Simulation summary

According to PBEsol (partly with r²SCAN force constants) + T-matrix and Boltzmann transport, a Pd_Si center in 3C-CSi (1×10²⁰ cm⁻³ of defects in the +2 charge state, neglecting phonon-carrier scattering) (remark: the same calculation in r2SCAN missed its lab check on dopants that give free carriers; the defect's scattering is probably a little low; from a small supercell, whose images affect the defect strongly) has a mean phonon-defect scattering rate from the force-constant change alone (2 THz) of 0.15 ns⁻¹, a mean phonon-defect scattering rate from the force-constant change alone (3 THz) of 0.82 ns⁻¹, a mean phonon-defect scattering rate from the force-constant change alone (4 THz) of 2.9 ns⁻¹, a mean phonon-defect scattering rate from the force-constant change alone (6 THz) of 32 ns⁻¹, a mean phonon-defect scattering rate from the force-constant change alone (8 THz) of 130 ns⁻¹ and a mean phonon-defect scattering rate from the force-constant change alone (12 THz) of 70 ns⁻¹.